Calculated properties

## Cd2Ga3Al3 in P-4m2, tetragonal
PET-MAD-S 1.6 (machine-learned potential) results
elastic modulus C44: 8.95 GPa
VRH Poisson's ratio: 0.410
polycrystalline longitudinal elastic wave velocity v_l: 3.785 km s⁻¹
shear sound speed (polycrystalline): 1.476 km s⁻¹
Debye temperature from elastic constants: 189.6 K

## MgTiHg6 in P-6m2, hexagonal
PET-OMat-S (machine-learned potential) results
elastic modulus C44: 13.28 GPa
VRH Poisson's ratio: 0.379
polycrystalline longitudinal elastic wave velocity v_l: 2.406 km s⁻¹
shear sound speed (polycrystalline): 1.061 km s⁻¹
Debye temperature from elastic constants: 127.5 K

## InAl2P2As in P3m1, trigonal
GFN1-xTB (tight binding) results
elastic modulus C44: 20.66 GPa
VRH Poisson's ratio: 0.332
empirically estimated Vickers hardness: 3.764 GPa
polycrystalline longitudinal elastic wave velocity v_l: 5.196 km s⁻¹
shear sound speed (polycrystalline): 2.607 km s⁻¹
Debye temperature from elastic constants: 305.8 K

## YSc2GaN4 in I4/mmm, tetragonal
PET-OMat-S (machine-learned potential) results
elastic modulus C44: 112.7 GPa

## Ga7As6Sb in I-4m2, tetragonal
GFN1-xTB (tight binding) results
elastic modulus C44: 32.95 GPa

## TaNbN2 in P-6, hexagonal
PET-OMat-S (machine-learned potential) results
elastic modulus C44: 180.8 GPa

## Ni7Ge2Si2 in P3m1, trigonal
PET-OMat-S (machine-learned potential) results
elastic modulus C44: 22.84 GPa
VRH Poisson's ratio: 0.391
polycrystalline longitudinal elastic wave velocity v_l: 5.466 km s⁻¹
shear sound speed (polycrystalline): 2.315 km s⁻¹
Debye temperature from elastic constants: 340.2 K

## S in P3121
LDA results
remark: doubtful: it relaxed to a cell whose proportions differ from the given one's by over 8%
elastic modulus C44: 39.28 GPa
VRH Poisson's ratio: 0.282
experiment: S (amorphous, glassy): Poisson's ratio 0.379 (273 K)